crystal & symmetry & system & theory & remark & result \\
\hline
HfO2 & Pca21 & C on O's site next to interstitial H, charge +1, at a 3-fold site of O, C1 symmetry, local vibrational mode: the 4th highest of 4, a bend or wag of H across its bond to C & r2SCAN & its lab check passed, but had no case like this; may lie within the host's longitudinal optical band & harmonic wavenumber 805 cm⁻¹ \\
gallium phosphide (GaP) & - & H at an interstitial site complexed with Mg substituting for Ga, charge -1, spin 1/2, about Cs symmetry, nucleus: Ga with 4 P at 2.34 to 2.37 Å and 1 H at 2.61 Å, 3.88 Å from the atom with the most spin, mean of 2 alike & HSE06 & this charge is never the stable one; the isotropic part lacks core polarization & isotropic hyperfine parameter a(⁶⁹Ga) 141 MHz; ⁶⁹Ga anisotropic hyperfine parameter b (A∥ = a + 2b) 1.67 MHz \\
free-standing SnO$_{2}$(110) thin film (rutile, P42/mnm, 2 cation layers) & - & bare & r2SCAN on r2SCAN+rVV10 geometries & not checked against measurements & surface energy (mean of both faces) 1.18 J m-2; energy with the rutile-structured bulk (P42/mnm) taken as zero 793.5 meV per cation; absolute difference in E$_{vac}$ between the top and bottom surfaces 0.00 eV \\
a-In–Ga–Zn–O with cation ratio In:Ga:Zn = 1:4:1 & - & O atom (neighbours Zn at 1.86 Å (which has 4 O), Ga at 1.86 Å (5 O), Ga at 1.88 Å (3 O); 3.26 Å from the defect) at an O vacancy holding one H (charge 0; as H on metal; the missing O was bonded to 2 Ga and 1 Zn; nearest metals Ga at 1.8 Å, Ga at 1.9 Å, Zn at 2.1 Å, Zn at 3.5 Å and In at 3.7 Å) & HSE06 on r2SCAN geometries & not checked against measurements; a learned potential made the glass; it may ionize in a larger cell; this form is never the stable one in HSE06 & A$_{iso}$(¹⁷O) -73.6 MHz; ¹⁷O hyperfine coupling A$_{xx}$ (smallest-magnitude principal value) -62.5 MHz; intermediate-magnitude principal value of the ¹⁷O hyperfine tensor -63.1 MHz; principal ¹⁷O HFCC (largest in magnitude) -95.3 MHz \\
bare hexagonal La$_{2}$O$_{3}$(0001) & - & ordered monolayer of C6H6O (R-OH → RO* + H*, R = phenyl, H* on a surface anion), 3.74 molecules per nm², 2 per cell & r2SCAN+rVV10 on rev-vdW-DF2 geometries & not checked against measurements; includes a rearrangement of the surface & grafting energy per molecule from the vapour onto the ungrafted surface (favourable when negative) -2.02 eV \\
α-quartz silica & No. 154 & Ir substituting for Si, charge -2, spin 1/2, about C1 symmetry, nucleus: O with 1 Si at 1.58 Å and 1 Ir at 2.05 Å, part of the defect, 2.05 Å from the atom with the most spin & PBEsol on HSE06 geometries & the sign means little, as η is near 1 & ¹⁷O quadrupolar coupling constant C$_{Q}$ -3.88 MHz \\
gaseous GeCl3(OSiMe3) & - & name: trichloro(trimethylsiloxy)germane & binary-encounter-Bethe (BEB) theory on G0W0 levels//ωB97X-D3(BJ) & not checked against measurements & peak position of the electron-impact ionization cross section 72 eV \\
[Ce(C$_{6}$H$_{8}$N$_{3}$O$_{2}$)(H$_{2}$O)$_{7}$]²⁺(aq) & - & tricapped trigonal prismatic, doublet, ligand bound by 1 amine N and 1 carboxyl O, protonated at ring N; ligand, in any protonation state: L-histidinate & B3LYP-D4/C-PCM with no outer waters & - & largest harmonic vibrational wave number ν̃ 3842 cm⁻¹ \\
reaction PtF$_{6}$* → PtF$_{5}$* + F* on Si-terminated PtSi(011) (axes b < a < c) precovered with 2.5 H per nm² & - & 1.58 nm² cell & harmonic transition-state theory on rev-vdW-DF2 & this method missed its lab check on clean surfaces' barriers; it may split as it lands; may be too fast, as any rise to the separated fragments isn't counted; further bonds break past the saddle & 200 °C forward rate constant, log10(k/s⁻¹) 12.4; 300 °C forward rate constant, log10(k/s⁻¹) 12.5; 400 °C forward rate constant, log10(k/s⁻¹) 12.6 \\
diffusion of the pair of substitutional Cl and a vacancy on Si sites in bulk tetragonal MoSi2 & - & - & r2SCAN & this method missed its lab check & activation energy for migration 1.52 eV \\
elementary step CH$_{3}$OH* → CH$_{3}$* + OH* over Mo(110) at a PhEt precoverage of 1.7 per nm² & - & 1.75 nm² cell, PhEt: ethylbenzene & RPBE//rev-vdW-DF2 & the search may have missed a lower arrangement of the layer & activation energy of the reverse reaction from the separately adsorbed products 2.54 eV; E$_{TS}$ − E(gas-phase reactant) 1.22 eV \\
a-In–Ga–Zn–O with cation ratio In:Ga:Zn = 1:3:6 & - & O atom (bonded to 1 Ga and 3 Zn at 1.82 to 2.04 Å), defect-free, quenched sample 6 & LAK on r2SCAN geometries & such values missed their lab check; a learned potential made the glass & ¹⁷O quadrupolar coupling constant C_Q -3.00 MHz \\
4H-SiC & P63mc & C on Si's site next to interstitial F, on the hexagonal site of Si, net spin 1 μB at charge 0 and 0 μB at charge -1, in a metastable form at charge -1 & DD-r2SCAN & one charge is never the lowest (negative U); the pair isn't bound at some charges; such values missed their lab check & vertical photoionisation energy for electron release from charge state -1 1.53 eV; photon energy of vertical emission on hole capture at charge -1, if radiative 1.97 eV \\
O vacancy close to the o-HfO$_{2}$(100)/a-SiO$_{2}$ heterointerface & - & 0.6 Å into the amorphous SiO2 from interface 1, at a site bonded to 1 Hf + 1 Si & HSE06 & one site in one model; this method missed its lab check & effective electron correlation energy, U_eff, of the defect in charge state +1 -1.37 eV; effective electron correlation energy, U_eff, of the defect in charge state 0 2.87 eV \\
net deposition reaction 4TiF$_{4}$(g) + 6SiH$_{2}$I$_{2}$(g) = TiSi$_{2}$(s) + 3TiI$_{4}$(g) + 4SiF$_{4}$(g) + 6H$_{2}$(g) & - & - & CCSD(T) with measured sublimation enthalpies and rev-vdW-DF2's formation energy of the solid & - & reaction enthalpy at 298 K -8.31 eV \\
amorphous Ga-Zn-O with Ga:Zn = 2:1 & - & Zn atom (bonded to 5 O at 1.97 to 2.13 Å), defect-free, quenched sample 7 & r2SCAN with semicore states & such values missed their lab check; a learned potential made the glass & QCC C_Q for Zn-67 17.5 MHz \\
loss of H⁺ and H$_{2}$O from the neutral complex [FeCl$_{3}$(H$_{2}$O)$_{3}$] to form [FeCl$_{3}$(OH)(H$_{2}$O)]⁻ in water & - & - & ωB97M-V/C-PCM//B3LYP-D4 with no outer waters and a literature proton hydration energy & the same calculation in ωB97M-V/SMD missed its lab check & −log₁₀ K$_{a}$ (T = 25 °C) -0.3 \\
reaction CoCp(CO)2* → Co(cyclo[CCHCHCHCH])(CO)2* + H* on Co/Si-terminated CoSi(100) precovered with 1.9 (Cp) per nm² & - & 1.56 nm² cell & harmonic transition-state theory on r2SCAN+rVV10//rev-vdW-DF2 & the same calculation in rev-vdW-DF2 missed its lab check on clean surfaces' barriers; the energy of spin polarization is rev-vdW-DF2's; an adsorbed state may be short-lived; the slab's lower magnetic state isn't used; may be too fast, as any rise to the separated fragments isn't counted & 200 °C forward rate constant, log10(k/s⁻¹) 11.1; 300 °C forward rate constant, log10(k/s⁻¹) 11.5; 400 °C forward rate constant, log10(k/s⁻¹) 11.8 \\
amorphous In-Zn oxide (In:Zn = 5:1) & - & O atom (bonded to 2 In and 1 Zn; to 3 In and 1 Zn without the defect; 2.73 Å from the defect) at an O vacancy (charge +2; the missing O was bonded to 4 In; nearest metals In at 2.0 Å, In at 2.5 Å, In at 2.9 Å, In at 3.0 Å and Zn at 3.2 Å) & r2SCAN & such values missed their lab check; a learned potential made the glass; includes a lasting rearrangement of the glass & ¹⁷O quadrupolar coupling constant C_Q 3.39 MHz; electric-field-gradient (EFG) asymmetry η 0.42 \\
second saddle point on the pathway for aqueous-phase Si–N cleavage by HF in a SiF$_{3}$–N(SiH$_{3}$)$_{2}$ cluster representing silicon nitride & - & 1 further explicit water, etchant at 1 mol/L, associative path; at this point: H transfer & ωB97M-V/SMD//B3LYP-D4 & - & Si–N(leaving group) Wiberg bond index 0.70; intrinsic atomic orbital partial charge on the central silicon atom 2.00 e; intrinsic atomic orbital (IAO) charge of the departing nitrogen -1.34 e \\
vapor-phase conversion of Rh(CH$_{2}$CHCH$_{2}$)(CO)$_{2}$ into Rh(CH$_{2}$CHCH$_{2}$)(NH$_{2}$)$_{2}$(CO)$_{2}$ via N$_{2}$H$_{4}$ oxidative addition & - & - & PBE0-D3(BJ)//ωB97X-D3(BJ) & the same calculation in ωB97M-V missed its lab check on activation energies; spin-contaminated & H(TS) − H(separated reactants) at 298 K on the singlet (S = 0) surface 191.6 kJ/mol \\
gas-phase dissociative electron attachment e⁻ + Pt(MeCp)Me2(NH2) → Pt(MeCp)Me(NH2) + CH3⁻ & - & - & PBE0-D3(BJ)//ωB97X-D3(BJ) & not checked against measurements & thermochemical threshold at 0 K 1.90 eV \\
bare monoclinic ZrO2(-111) & - & Si atom (bonded to 3 H and N; one of 2 alike) of intact adsorbed trisilylamine, coverage 0.75 per nm² & HSE06 ΔSCF on r2SCAN+rVV10 geometries & not checked against measurements; at best metastable, as a reacted form is lower & Si 2p3/2 BE shift from the gas-phase SiH$_{3}$(NSi$_{2}$H$_{6}$) value for Si with bonds to 3 H and N -1.20 eV \\
ordered Hf$_{0.5}$Zr$_{0.5}$O$_{2}$ & No. 7 & Ti substituting for Hf complexed with N substituting for O, polar orthorhombic phase, Hf and Zr in alternate (001) planes, charge 0, spin 1/2, on the O site with 2 Hf and 1 Zr at a mean 2.11 Å, about C1 symmetry, nucleus: O with 2 Zr at 2.03 to 2.15 Å and 1 Hf at 2.14 Å, 2.88 Å from the atom with the most spin & HSE06 & this charge is never the stable one & principal component of A(¹⁷O) with the smallest absolute value -3.71 MHz; intermediate-magnitude principal value of the ¹⁷O hyperfine tensor -3.79 MHz; ¹⁷O HFC principal value A$_{ii}$ (greatest in magnitude) -12.9 MHz; core spin-polarisation contribution to A$_{iso}$(¹⁷O) 2.30 MHz \\